Calculated properties

Q: What does DFT (r2SCAN) give for TaRh2Al (I4/mmm)?
A: The volume per atom is 14.7 Å³/atom.

Q: What does DD-PBE0 give for SnPbGe4S2Te4 (Cm) (+1.5% isotropic strain within the (001) plane)?
A: The theoretical minimum direct energy gap is 0.794 eV.

Task: estimate the SevenNet-l3i5+D3(BJ) (machine-learned potential) result for NaAcSbH (P-6m2) (+2% axial strain along [0001] at fixed cross-section).
Answer: σ (uniaxial, tension positive) 1.922 GPa

Task: estimate the DFT (r2SCAN) result for Ba4PoTe3 (Pm-3m).
Answer: formation enthalpy -2.06 eV atom⁻¹

Task: estimate the vdW-DF2 result for CsBaCO3F (P-6m2).
Answer: bulk modulus B 39 GPa

Q: What does DFT-PBEsol give for RhNi2Zn3 (P4/mmm)?
A: The volume per atom is 12.0 Å³/atom.

Task: estimate the PBEsol+DMFT result for CaCuO2 (P4/mmm).
Answer: largest screened d-shell local moment in the paramagnetic phase 0.242 Bohr magnetons, maximum short-time (τ = 0) d-shell moment 0.793 Bohr magnetons and quasi-particle mass in units of the bare band mass 2.096

Task: estimate the TM result for YLaAl2Si2 (P-3m1).
Answer: electronic density of states near the Fermi level (within about 0.2 eV) 0.246 states/eV per atom

Q: What does DFT (r2SCAN) give for In3GaAl2As6 (Pmm2)?
A: The bulk modulus B is 66 GPa.

Task: estimate the MACE-MPA-0+D3(BJ) (machine-learned potential) result for BaCoAsO6 (P312) (remark: without LO-TO splitting).
Answer: highest-frequency Γ mode without LO–TO splitting 575 cm-1

Task: estimate the PBEsol+D3(BJ) result for CsNa2BN2 (I4/mmm).
Answer: formation enthalpy -0.80 eV atom⁻¹

Q: What does DFT (r2SCAN) give for In4PNSb2 (Amm2)?
A: The volume per atom is 27.0 Å³/atom.